Simulation summary

Ga3PAs2 (C2/m, #12), C2/m order with 50% unlike pairs
functional: PET-OMat-S (machine-learned potential)
formation energy: -0.01 eV/atom

K2PbMnV2O8 (P-3m1)
functional: r²SCAN
formation energy: -2.33 eV/atom

Pt7Si (Fm-3m, #225)
functional: r²SCAN
formation energy: -0.16 eV/atom

Pd2Se3 (Cmcm, #63)
functional: MACE-MPA-0 (machine-learned potential)
remark: doubtful: it includes the strain energy of another functional's geometry
formation energy: -0.26 eV/atom

Sc4SbTe3S (Cm)
functional: GAM
remark: doubtful: it includes the strain energy of another functional's geometry
formation energy: -0.76 eV/atom

FePdAs (P4/nmm, #129)
functional: PET-OMat-S (machine-learned potential)
formation energy: -0.23 eV/atom

TiPSe (Immm)
functional: PET-OMat-S (machine-learned potential)
formation energy: -0.89 eV/atom

Rb2KAu3Bi2 (R-3m)
functional: r2SCAN+D3(BJ)
remark: doubtful: it includes the strain energy of another functional's geometry
formation energy: -0.41 eV/atom

MgPbSnTe3 (P3m1, #156)
functional: BEEF-vdW
formation energy: -0.49 eV/atom

VFeCoRh (Pmmm, #47)
functional: LDA
remark: doubtful: it includes the strain energy of another functional's geometry
formation energy: -0.26 eV/atom

ordered AgSn1.5Si0.5As3 (P1, #1)
functional: HSE
formation energy: -0.04 eV/atom

UFe2Ge2 (I4/mmm, #139)
functional: GGA-PBEsol
formation energy: -0.26 eV/atom

Y3As2Bi (P-3m1, #164)
functional: HSE
remark: doubtful: it includes the strain energy of another functional's geometry
formation energy: -1.57 eV/atom

chalcopyrite CdSnAs2 (I-42d)
functional: PET-OMat-S (machine-learned potential)
formation energy: -0.12 eV/atom
experiment: formation enthalpy = -60.7 kJ/mol

Ru7Ir3 (P-6m2, #187)
functional: LDA
remark: doubtful: it includes the strain energy of another functional's geometry
formation energy: -0.03 eV/atom

TlAlW2O8 (P-3m1, #164)
functional: HSE
formation energy: -2.21 eV/atom